Calculated properties

At the r2SCAN+rVV10 level, La2Al2I (P63/mmc, no. 194) shows an absorption of a small sphere in water (400 to 700 nm) of 22 μm²/μm³ and an absorption of a small sphere in water (700 to 1350 nm) of 6.1 μm²/μm³. According to r2SCAN+rVV10 shifted to the HSE06 gap, RbHg5Br11 (C2/m, no. 12) has a refractive index at 589 nm (at 4° from a) of 1.98, a refractive index at 589 nm (along b) of 2.00 and a refractive index at 589 nm (nearly perpendicular to the ab plane) of 2.36.